Simulation summary

With DFT-PBEsol, we obtain for monoclinic ordered Sr0.25Ca0.75Sb2 [Cm] an electronic density of states near the Fermi level (within about 0.4 eV) of 0.321 states/eV per atom, a Hill shear modulus of 22.00 GPa, a Young's modulus (Voigt–Reuss–Hill average) of 54.90 GPa, a maximum phonon frequency at Γ (simulation cell) of 190.8 1/cm, a formation energy referenced to the P21/m phases of SrSb2 and CaSb2 of 6.692 meV atom⁻¹ and a Poisson's ratio ν_H in the Hill approximation of 0.248. Calculations on orthorhombic Na2PdS2 [Immm] with DFT-r2SCAN yield a volume of 19.7 Å3/atom. Calculations on MgCaTe2 [P4/mmm] with r2SCAN-L yield a volume of 29.3 Å3/atom. With PBEsol+D3, we obtain for monoclinic MgAs2O4 [C2/m] (remark: doubtful) a hole effective mass m_h* harmonically averaged over directions of 1.720 m_0.